Computed values

| Crystal | Symmetry | Theory | Result |
|---|---|---|---|
| Ta5W4 | I4/mmm, no. 139 | Eliashberg theory (on r2SCAN's linear response, with PBEsol's spin-orbit correction) | electron–phonon coupling constant times mean square phonon energy (r2SCAN, including any spin–orbit correction) 126 meV²; Allen–Dynes logarithmic average frequency 15.8 meV |
| Pd3Sc2Y | P4/mmm, no. 123 | r2SCAN | electron–phonon coupling constant times mean square phonon energy (r2SCAN, including any spin–orbit correction) 72 meV²; r2SCAN logarithmically averaged phonon energy ħω_log, with the spin-orbit coupling correction if any 10.8 meV |
| cubic perovskite BaNbO3 | Pm-3m | r2SCAN | electron–phonon coupling constant times mean square phonon energy (r2SCAN, including any spin–orbit correction) 474 meV²; r2SCAN logarithmically averaged phonon energy ħω_log, with the spin-orbit coupling correction if any 38.2 meV |
| PtScSi2 | Pnma, no. 62 | Eliashberg theory (on r2SCAN's linear response, with PBEsol's spin-orbit correction) | electron–phonon coupling constant times mean square phonon energy (r2SCAN, including any spin–orbit correction) 314 meV²; r2SCAN logarithmically averaged phonon energy ħω_log, with the spin-orbit coupling correction if any 20.1 meV |
| ZrGe | Pnma | r2SCAN | electron–phonon coupling constant times mean square phonon energy (r2SCAN, including any spin–orbit correction) 60 meV²; r2SCAN logarithmically averaged phonon energy ħω_log, with the spin-orbit coupling correction if any 18.8 meV |
| BeRhSr | P4/nmm, no. 129 | r2SCAN | electron–phonon coupling constant times mean square phonon energy (r2SCAN, including any spin–orbit correction) 136 meV²; r2SCAN logarithmically averaged phonon energy ħω_log, with the spin-orbit coupling correction if any 15.1 meV |
| CNb2Sn MAX phase | - | Eliashberg theory (on r2SCAN's linear response, with PBEsol's spin-orbit correction) | electron–phonon coupling constant times mean square phonon energy (r2SCAN, including any spin–orbit correction) 533 meV²; Allen–Dynes logarithmic average frequency 22.6 meV |
| Nb3S2Te4 | C2/m, no. 12 | Eliashberg theory (on r2SCAN's linear response, with PBEsol's spin-orbit correction) | electron–phonon coupling constant times mean square phonon energy (r2SCAN, including any spin–orbit correction) 110 meV²; r2SCAN logarithmically averaged phonon energy ħω_log, with the spin-orbit coupling correction if any 10.6 meV |
| P2SeTb3 | P-3m1, no. 164 | r2SCAN | electron–phonon coupling constant times mean square phonon energy (r2SCAN, including any spin–orbit correction) 89 meV²; r2SCAN logarithmically averaged phonon energy ħω_log, with the spin-orbit coupling correction if any 17.8 meV |
| Mo2Nb2Ta | Cmcm, no. 63 | Eliashberg theory (on r2SCAN's linear response, with PBEsol's spin-orbit correction) | electron–phonon coupling constant times mean square phonon energy (r2SCAN, including any spin–orbit correction) 204 meV²; r2SCAN logarithmically averaged phonon energy ħω_log, with the spin-orbit coupling correction if any 15.7 meV |
| PdPt2Sb2 | R-3m, no. 166 | Eliashberg theory (on r2SCAN's linear response, with PBEsol's spin-orbit correction) | electron–phonon coupling constant times mean square phonon energy (r2SCAN, including any spin–orbit correction) 60 meV²; r2SCAN logarithmically averaged phonon energy ħω_log, with the spin-orbit coupling correction if any 8.2 meV |
| orthorhombic B2Mo2Ni | - | r2SCAN | electron–phonon coupling constant times mean square phonon energy (r2SCAN, including any spin–orbit correction) 357 meV²; Allen–Dynes logarithmic average frequency 30.0 meV |
| CuGa3Li4 | P-4m2, no. 115 | r2SCAN | electron–phonon coupling constant times mean square phonon energy (r2SCAN, including any spin–orbit correction) 228 meV²; r2SCAN logarithmically averaged phonon energy ħω_log, with the spin-orbit coupling correction if any 19.1 meV |
| Al8Pd4Sr | I4/mmm, no. 139 | r2SCAN | electron–phonon coupling constant times mean square phonon energy (r2SCAN, including any spin–orbit correction) 149 meV²; r2SCAN logarithmically averaged phonon energy ħω_log, with the spin-orbit coupling correction if any 19.2 meV |
| B2MoTi | Amm2, no. 38 | r2SCAN | electron–phonon coupling constant times mean square phonon energy (r2SCAN, including any spin–orbit correction) 332 meV²; Allen–Dynes logarithmic average frequency 37.7 meV |
| hexagonal GePd2 | - | r2SCAN | electron–phonon coupling constant times mean square phonon energy (r2SCAN, including any spin–orbit correction) 55 meV²; Allen–Dynes logarithmic average frequency 9.5 meV |